| crystal | symmetry | system | method | remark | result |
|---|---|---|---|---|---|
| HfAuCuIn | F-43m | (110) surface, 9.2 Å film | DFT-HSE06 | - | work function 4.61 eV |
| Hf4AuC2S | P-6m2 | neutral S vacancy, 32-atom cell | DFT-r2SCAN | - | density of states within about 0.4 eV of the Fermi level 0.438 states/eV per atom |
| KInSbH | R3m | (11-20) facet, 6.8 Å thick film | MS-PBEl | - | electron affinity 3.12 eV |
| Au₄GeP₁₀ | R3m | - | DFT-PBEsol | - | density of states within about 0.4 eV of the Fermi level 0.154 states/eV per atom |
| Zr-Au-Al-Ga compound Zr₄Au₄AlGa₃ | P-43m | - | MACE-MPA-0 (machine-learned potential) | - | shear modulus (Hill average) 36.78 GPa; Young's modulus (Hill average) 99.13 GPa; elastic constant C11 152.1 GPa; elastic constant C12 86.78 GPa; elastic constant C44 39.82 GPa; Poisson's ratio (Hill average) 0.348 |
| Zr-Ta compound ZrTa₂ | Fd-3m | - | r2SCAN+SOC | - | density of states within about 0.4 eV of the Fermi level 1.715 states/eV per atom |
| Ba2Sr2IrS6 | R32 | - | DFT (LDA) | doubtful: it includes the strain energy of another functional's geometry | formation energy -1.84 eV per atom |
| BaSiSe₃ | C2/m | - | DFT-PBEsol | - | volume 27.7 Å³ per atom |
| Ru-Ni-Cu-Al compound Ru₂Ni₃CuAl₆ | P4mm | neutral Cu-on-Al antisite (site 1 of 6), 48-atom host supercell, chemical potentials taken from the elemental phases | DFT-HSE06 | doubtful: it includes the strain energy of another functional's geometry | formation energy 3.11 eV |
| Sc-Ir-Bi compound ScIrBi | F-43m | (110) facet, 11.3 Å thick film | DFT (LDA) | - | surface energy 1.36 J/m² |
| Rb2AgTaS4 | Fddd | (010) surface, 16.9 Å film | DFT-r2SCAN | - | surface energy 0.24 J/m² |
| Ni-Cu-Al compound Ni₄CuAl₃ | P4/mmm | (110) facet, 8.1 Å thick film | DFT-PBEsol | - | density of states within about 0.2 eV of the Fermi level 0.577 states/eV per atom |